Calculated properties

Formula; Symmetry; Case; Functional; Remark; Result
amorphous In-Ga-Zn oxide (In:Ga:Zn = 2:3:1); -; "Ga atom (bonded to 4 O; 2.42 Å from the defect) at an O vacancy holding two H (charge 0; as two H on metals; the missing O was bonded to 1 In and 2 Ga; nearest metals Ga at 1.8 Å, In at 2.2 Å, Ga at 2.4 Å, Ga at 3.4 Å and Ga at 3.8 Å)"; r²SCAN; "not checked against measurements; a learned potential made the glass; with the core hole its sign may differ"; "Ga 1s binding energy shift in the initial-state approximation, relative to the Ga mean in the pristine film 0.80 eV; initial-state Ga 1s core-level binding energy shift relative to the same atom in the defect-free structure 0.36 eV"
Si; -; complex formed by a substitutional selenium impurity and a substitutional tellurium impurity, charge +1, spin 1/2, about C3v symmetry, nucleus: Si with 4 Si at 2.34 to 2.36 Å, 5.79 Å from the atom with the most spin, mean of 3 alike; HSE06; "probably depends on the cell's size; sensitive to the k-mesh; the isotropic part lacks core polarization"; "²⁹Si isotropic hyperfine coupling constant -15.4 MHz; silicon-29 dipolar hyperfine coupling constant (A∥ − A_iso)/2 -0.40 MHz"
MgO; -; complex formed by fluorine at the oxygen position and a missing magnesium atom, charge +2, spin 3/2, about C2v symmetry, nucleus: O with 6 Mg at 2.08 to 2.14 Å, 2.93 Å from the atom with the most spin, mean of 4 alike; HSE06; HSE06, which gave the structure, may spread the hole too far; net p-electron spin within the atom's projector augmented-wave sphere 0.028 electrons
the aqueous reaction HF + Al(OH)2(NHAlF(OH)(H2O))(H2O) → Al(OH)2(NH2)(H2O) + AlF2(OH)(H2O); -; undissociated molecules at 1 mol/L in pure water, no explicit solvent; DLPNO-CCSD(T)/CBS//B3LYP-D4 plus ωB97M-V/SMD solvation; "checked against only a few measurements; the continuum hydrates HF too weakly"; reaction Gibbs energy ΔrG at 25 °C -93.5 kJ mol⁻¹
tin-doped Hf0.5Zr0.5O2 in the polar Pca2_1 phase, Sn on 6.25% of cation sites; -; single-domain (111) epitaxial film at +2% in-plane biaxial strain, single Hf15Zr15Sn2O64 SQS, 1 ∥ long axis, 3 ∥ polarization defined relative to the fluorite phase; r²SCAN+rVV10; not checked against measurements; "elastic constant C11 247 GPa; elastic constant C22 369 GPa; elastic constant C33 364 GPa; elastic constant C23 106 GPa; elastic constant C13 50 GPa; elastic constant C12 83 GPa"
gaseous AlH2(NH3); -; name: amminedihydridoaluminium; binary-encounter-Bethe (BEB) theory on G0W0 levels//ωB97X-D3(BJ); this method missed its lab check; total electron ionization (EI) cross-section maximum 8.23 Å²
α-AlF3(01-12) with one added AlF3 unit; -; ligand transfer F* + Hhfac → hfac* + HF, which hands hfac to the added Al atom (originally bonded to 5 F), 1.92 nm² cell; transition-state theory on HSE06-D3(BJ)//r²SCAN+rVV10; "r2SCAN+rVV10 missed its lab check on barriers; a higher saddle may lie on the way; a lower path may exist; the barrier may be largely the molecule's release from another site; the products lie above the transition state"; "log10 k_ads→TS (s⁻¹) at 150 °C, adsorbed state as reactant -12.6; log10 k_ads→TS (s⁻¹) at 250 °C, adsorbed state as reactant -7.7; log10 k_ads→TS (s⁻¹) at 350 °C, adsorbed state as reactant -4.4"
the aqueous conversion of [Zr(C2H4NO2)2(OH)3]⁻ (pentagonal bipyramidal, singlet, ligand bound by 2 amine N and 2 carboxyl O) to [Zr(C2H4NO2)2(OH)3(H2O)]⁻ (dodecahedral, singlet, ligand bound by 2 amine N and 2 carboxyl O); -; "balanced by liquid water; ligand, in any protonation state: glycinate"; r²SCAN-D4/SMD//B3LYP-D4 with no outer waters; not checked against measurements; standard ΔG at 25 °C 28.4 kJ mol⁻¹
rutile GeO2; P42/mnm; Si on Ge's site next to interstitial H, charge +1, Cs symmetry; HSE06 at r²SCAN's lattice; -; "bond length r(H–O) in the defect centre 0.983 Å; H···O distance from the defect H atom to the nearest acceptor it points toward 1.956 Å; average distance between the defect Si atom and 3 neighboring O atoms 1.750 Å"
amorphous In-Ga-Zn oxide (In:Ga:Zn = 2:1:2); -; "O atom (bonded to 2 In and 1 Ga; 3.10 Å from the defect) at an O vacancy holding two H (charge +2; as one H on metal and a hydroxyl; the missing O was bonded to 1 In, 1 Ga and 1 Zn; nearest metals Ga at 1.7 Å, In at 2.3 Å, Zn at 2.4 Å, In at 3.3 Å and Zn at 3.4 Å)"; r²SCAN; "not checked against measurements; a learned potential made the glass; without the cell's charged background, about 0.2 eV higher per unit of positive charge; with the core hole its sign may differ"; "O 1s binding energy shift in the initial-state approximation, relative to the O mean in the pristine film 0.15 eV; initial-state O 1s core-level binding energy shift relative to the same atom in the defect-free structure 0.17 eV"
the gas-phase ligand exchange GeH4 + SiCl4 → GeH3Cl + SiHCl3; -; -; ωB97X-D3(BJ); -; "length of the newly formed Ge–Cl bond in the first product 2.15 Å; Mayer bond order of the new Ge-Cl bond in the first product 1.01; q_Ge (Hirshfeld, product 1) 0.33 e; length of the newly formed Si–H bond in the second product 1.47 Å; Si-H Mayer BO (bond formed, product 2) 0.94; charge on the silicon centre in the second product by Hirshfeld partitioning 0.35 e"
4H-CSi; -; complex formed by scandium at the silicon position and an oxygen interstitial defect, 4H polytype, charge +1, C1 but nearly Cs symmetry, local vibrational mode: the 2nd highest of 2, mostly of atoms other than the defect's O; RPBE at r²SCAN's lattice; "the ground state's spin is unsure; may lie within the host's longitudinal optical band"; harmonic wavenumber ν̃ 952 cm-1
Si substituting for Al at the coincidence interface of Al-terminated θ-CuAl2(001) with Ti(0001); -; one solute atom per 1.08 nm², matched at 3:15 surface cells, rotated by 15°, Ti strained by 0.1% and -3.6%; RPBE; "the same calculation in r2SCAN missed its lab check; an idealized interface, with no sites tried inside the Ti; the partner has distorted; may depend strongly on the coverage; the interface was relaxed in a higher electronic state; the fracture surfaces are metastable; the conductor would break within itself first"; Rice-Wang ΔW_sep per solute, solute retained on the cleaved Ti surface (< 0 embrittling) 0.25 eV
am-Ga2O3; -; Ga atom (bonded to 4 O at 1.79 to 1.87 Å), quenched sample no. 5, free of defects; LAK on r²SCAN geometries; "such values missed their lab check; a learned potential made the glass; the sign means little, as η is near 1"; ⁷¹Ga C_Q -15.4 MHz
AlNi; Pm-3m; complex of substitutional Ru_Ni with off-centre O_Ni, CsCl-type lattice, 108-site supercell, 4.15 Å apart on sites 4.05 Å apart, with 1 host neighbour(s) in common, O next to 4 Al and 1 Ni; PBEsol on rescaled r²SCAN geometries; "not checked against measurements; may include binding to the vacancy beside O"; Eb (positive if bound) 0.114 eV
reaction Rh(MeCp)(chd)* → Rh(MeCp)* + chd* on Rh(211) precovered with 7.9 NH per nm²; -; 1.78 nm² cell, chd: 1,3-cyclohexadiene; optB88-vdW//rev-vdW-DF2; "the same calculation in rev-vdW-DF2 missed its lab check on clean surfaces' barriers; DFT didn't follow the whole path; it binds differently on the clean surface; the clean surface's value is doubtful"; TS energy shift, covered minus clean surface, gas-referenced 3.38 eV
reaction Al(N(CH3)2)2(Cp)* → Al(N(CH3)2)(Cp)* + N(CH3)2* on Al/Cu-terminated θ-CuAl2(101); -; -; r²SCAN+rVV10//rev-vdW-DF2; "this method puts whole depositions too far uphill; the surface itself rearranges"; energy of reaction with all species adsorbed separately -0.42 eV
pre-reactive complex for gas-phase ligand exchange between WO(CH3)2F2 and Al(CH3)3 to form WO(CH3)3F and Al(CH3)2F; -; spin singlet; ωB97X-D3(BJ); -; "Al–F distance (bond formed in the reaction) 3.86 Å; Mayer bond order of the Al–F bond formed in the reaction 0.00"
clean Ir(111); -; "band of the C-H stretch of CH bonded to two C and Ru (the higher in wavenumber of 2 such; 6 modes per cell) at the reacting site after the step Ru(EtCp)2 → C14H17Ru* + H* (Ru(EtCp)2 dissociates at a C-H bond of an ethyl's CH3), computational cell 1.0 nm² in area"; r²SCAN+rVV10; "not checked against measurements; the product may have lower forms"; infrared intensity per cell for polarization perpendicular to the surface 6.7 km/mol
LiF(100) surface; -; ligand transfer F* + CH3OH → OCH3* + HF, which hands OCH3 to a top Li atom (originally bonded to 5 F), periodic surface cell, 1.18 nm² in area; rev-vdW-DF2//r²SCAN+rVV10; "r2SCAN+rVV10 missed its lab check on barriers; a higher saddle may lie on the way; a lower path may exist; the saddle may be that of another motion"; "barrier height measured from the adsorbed state 1.65 eV; relative energy of the transition state, with the separated reactants as zero 1.29 eV; reverse barrier from the adsorbed products 0.66 eV"
wurtzite ZnS doped with 4.17% Ca on the cation sites; -; cell and ions relaxed to zero stress, single Zn46Ca2S48 SQS cell; r²SCAN; not checked against measurements; "a-axis lattice constant 3.836 Å; lattice constant c 6.275 Å"
decomposition of CH3C(C)NCCHN* to CH3C(C)NC* + HCN* on AlCl-covered Al/Co-terminated CoAl(110) at 3.3 AlCl/nm²; -; slab area 0.91 × 10⁻¹⁴ cm² per cell; optB88-vdW//rev-vdW-DF2; "the same calculation in rev-vdW-DF2 missed its lab check on clean surfaces' barriers; the barrier may be too high, as the path starts above the reactants' lowest state"; "activation energy from the adsorbed reactant 1.37 eV; ETS − E(separately adsorbed products) 2.08 eV; TS energy shift, covered minus clean surface, gas-referenced -0.05 eV"
NbSi2; P6_222; lanthanum at the niobium position, chemical potentials bounded by the elemental phases or spontaneous vacancy formation, competing compounds not considered; r²SCAN; not checked against measurements; "dissolution energy of La from bulk La (Nb-rich) 4.53 eV; dissolution energy of La from bulk La (Si-rich) 2.92 eV"
bare non-crystalline Al2O3; -; "surface O atom (bonded to 2 Al, and to In of the adsorbate; 0.5 Å below the adsorbate-free surface's top heavy atom) beside intact adsorbed InMe3, areal coverage of 0.90 per square nanometer"; PBEsol ΔSCF on r²SCAN+rVV10 geometries; "its lab check passed, but had no case like this; one small patch, and a learned potential made the glass; partly dissociated, with a bond stretched by over 18%; at best metastable, as a reacted form is lower"; "EB(O 1s) (adsorbate-free surface E_vac = 0, calibrated to one experimental line) 536.33 eV; O 1s binding energy shift relative to the substrate peak -0.56 eV"